DFT results

Crystal; Space group; Method; Eg^dir − Eg (DD-r2SCANH) [eV]
Li₃Cu₃V₂O₈; P1, no. 1; DD-r2SCANH with spin-orbit coupling; 0.08
half-Heusler LiMgP; F-43m; DD-r2SCANH; 1.26
SrThV₂O₈; I4̄m2, no. 119; DD-r2SCANH with spin-orbit coupling; 0.00
KBiP₂O₇; P1, no. 1; DD-r2SCANH with spin-orbit coupling; 0.10
RbKMg2F6; Fm-3m; DD-r2SCANH with spin-orbit coupling; 0.00
Li₃VO₄; I4̄2m, no. 121; DD-r2SCANH; 0.06
AgCuS; Cmcm, no. 63; DD-r2SCANH with spin-orbit coupling; 0.25
RbLi₂SbS₄; I4̄2m, no. 121; DD-r2SCANH with spin-orbit coupling; 0.00
Cs₂NaInH₆; Fm3̄m, no. 225; DD-r2SCANH with spin-orbit coupling; 0.44
NaLi₂AlF₆; I4₁/acd, no. 142; DD-r2SCANH; 0.00
CuGa₂Se₃Cl; Cm, no. 8; DD-r2SCANH with spin-orbit coupling; 0.00
diaspore (AlO(OH)); -; DD-r2SCANH; 0.00